Computed values

Task: estimate the rev-vdW-DF2//r2SCAN+rVV10 result for the reaction butanal → C4H7O* + H* (as an enolate) on hydroxylated m-ZrO₂(-111) slab carrying 4.5 bridging OH per nm² (A = 1.33 nm² per cell) (remark: r2SCAN+rVV10 missed its lab check on barriers).
Answer: ETS relative to the separated reactants -0.52 eV

Task: estimate the rev-vdW-DF2//r2SCAN+rVV10 result for the reaction [C6H4N3]* + Ru(tmm)(CO)3 → [C6H4N3]Ru(tmm)(CO)2* + CO (Ru(tmm)(CO)3 = tricarbonyl(trimethylenemethane)ruthenium) at a full inhibitor layer of benzotriazole (bound by benzotriazole + NH2* → C6H4N3* + NH3; 3.4 per nm²), less one molecule per cell, on amorphous Si₃N₄ surface with 4.3 NH₂ nm⁻² and 4.3 NH nm⁻² (A = 1.16 nm² per cell) (remark: not checked against measurements; from a constrained structure, not a true saddle; its edge-sharing tetrahedra may be unusually reactive; one patch of a glass that a learned potential made; the slab has a lower form).
Answer: ETS relative to the separated reactants 1.37 eV and activation energy Ea referenced to the adsorbed state 1.98 eV

Q: What does r2SCAN+rVV10 give for the reaction [C4H10O3P]H* + HfCl4 → [C4H10O3P]HfCl3* + HCl at a full inhibitor layer of butylphosphonic acid (bound by BuPO3H2 → PC4H10O3* + ½ H2; 5.4 per nm²) on bare (110) face of tungsten (A = 1.48 nm² per cell) (remark: not checked against measurements; from a constrained structure, not a true saddle)?
A: The ETS relative to the separated reactants is 2.63 eV and the activation energy Ea referenced to the adsorbed state is 3.09 eV.

Task: estimate the r2SCAN+rVV10 result for the reaction O-H* + AlEt3 → O-AlEt2* + C2H6 (AlEt3 = triethylaluminium) at a full inhibitor layer of (dimethylamino)trimethylsilane (bound by SiMe3(NMe2) + H* → SiC3H9* + C2H7N; 2.8 per nm²) on amorphous SiO2 with 4.1 OH per nm² (1.45 nm² cell) (remark: not checked against measurements; one patch of a glass that a learned potential made; the slab has a lower form).
Answer: ETS relative to the separated reactants 0.93 eV, activation energy Ea referenced to the adsorbed state 1.62 eV, ETS(inhibited) − ETS(uninhibited), each at its best site 1.95 eV, ΔEr for forming the adsorbed products from the non-interacting reactants -2.14 eV and reaction energy to the fully separated products, referenced to the separated reactants -2.02 eV

Q: What does optB88-vdW//r2SCAN+rVV10 give for the reaction Ru(EtCp)2 → Ru(EtCp)* + EtCp* (Ru(EtCp)2 = bis(ethylcyclopentadienyl)ruthenium) at a full inhibitor layer of butylphosphonic acid (bound by BuPO3H2 → PC4H10O3* + ½ H2; 5.4 per nm²), less one molecule per cell, on bare Cu(111) (1.48 nm² cell) (remark: not checked against measurements; a surface atom is drawn up, over an unknown barrier; from a constrained structure, not a true saddle; the inhibitors move aside, over an unknown barrier; the reference layer relaxed to a lower form)?
A: The ETS relative to the separated reactants is 2.90 eV, the activation energy Ea referenced to the adsorbed state is 3.60 eV and the ETS(inhibited) − ETS(uninhibited), each at its best site is 3.13 eV.

Q: What does rev-vdW-DF2//r2SCAN+rVV10 give for the reaction [C2H3O2]* + RuCp2 → C5H5* + [C2H3O2]Ru(C5H5)* (RuCp2 = bis(cyclopentadienyl)ruthenium) at a full inhibitor layer of acetic acid (bound by AcOH → C2H3O2* + ½ H2; 7.6 per nm²) on bare (0001) face of ruthenium (A = 1.57 nm² per cell) (remark: not checked against measurements; from a constrained structure, not a true saddle)?
A: The ETS relative to the separated reactants is 6.03 eV and the activation energy Ea referenced to the adsorbed state is 6.34 eV.

Task: estimate the r2SCAN+rVV10 result for the reaction Mo(CO)6 → Mo(CO)5* + CO at a full inhibitor layer of butanoic acid (bound by nPrCOOH + OH* → C4H7O2* + H2O; 4.5 per nm²), less one molecule per cell, on amorphous Al₂O₃ with 7.2 OH per 100 Å² of surface (A = 1.11 nm² per cell) (remark: not checked against measurements; an unconfirmed saddle; one patch of a glass that a learned potential made; the reference layer relaxed to a lower form; the slab has a lower form).
Answer: ETS relative to the separated reactants 1.08 eV and activation energy Ea referenced to the adsorbed state 1.98 eV

Q: What does rev-vdW-DF2//r2SCAN+rVV10 give for the reaction aniline → NHPh* + H* (by N-H scission, with further changes of bonds) on clean C54-TiSi₂(001) surface (A = 1.57 nm² per cell) (remark: r2SCAN+rVV10 missed its lab check on barriers; other bonds change too; the slab has a lower form)?
A: The ETS relative to the separated reactants is -0.56 eV.

Task: estimate the rev-vdW-DF2//r2SCAN+rVV10 result for the reaction Ru(EtCp)2 → C14H17Ru* + H* (by C-H scission, on the surface's metal atoms; Ru(EtCp)2 = bis(ethylcyclopentadienyl)ruthenium) at a full inhibitor layer of thiophene (bound by thiophene → C4H3S* + ½ H2; 3.9 per nm²), less one molecule per cell, on clean (100)-oriented TiN surface (A = 1.78 nm² per cell) (remark: not checked against measurements; from a constrained structure, not a true saddle).
Answer: ETS relative to the separated reactants 0.27 eV, activation energy Ea referenced to the adsorbed state 1.27 eV and ETS(inhibited) − ETS(uninhibited), each at its best site -0.21 eV

Q: What does r2SCAN+rVV10 give for the reaction O-H* + Ir(acac)3 → O-Ir(acac)2* + Hacac (first ligand exchange) on hydroxylated monoclinic HfO₂(-111) with 2.3 terminal and 2.3 bridging OH/nm² (A = 1.31 nm² per surface cell) (remark: this method missed its lab check on barriers; a structure isn't fully relaxed; crowded by its periodic images)?
A: The ETS relative to separated reactants is 0.37 eV.

Q: What does r2SCAN on r2SCAN+rVV10 geometries give for the reaction Si-H + NH3 → Si-NH2 + H2 of one molecule with one Si-H bond in Si₄₄N₆₂H₂₆ supercell representing amorphous SiN:H with 20 at% H (lowest located in a site search for this bond type) (remark: barely checked against measurements; the glass is a bond-switching model; probably about 0.2 eV too low, to judge by coupled cluster on molecules)?
A: The energy of the transition state with respect to the separated reactants (free molecule and glass) is 1.07 eV.

Q: What does rev-vdW-DF2 on r2SCAN+rVV10 geometries give for the reaction Si-O + H2O → Si-OH + H-O of one molecule with one Si-O bond in amorphous fluorinated silicon oxide (SiOF) with 7 at.% fluorine (simulation cell Si₃₆F₈O₆₈) (for one representative 1.63 Å Si–O bond, attacked Si coordinated by 4 O, leaving O by 2 Si, Si–O–Si angle 130°) (remark: barely checked against measurements; the glass is a bond-switching model; probably about 0.2 eV too low, to judge by coupled cluster on molecules)?
A: The energy of the transition state with respect to the separated reactants (free molecule and glass) is 1.40 eV and the reaction barrier measured from the molecule's most stable state beside the bond is 0.98 eV.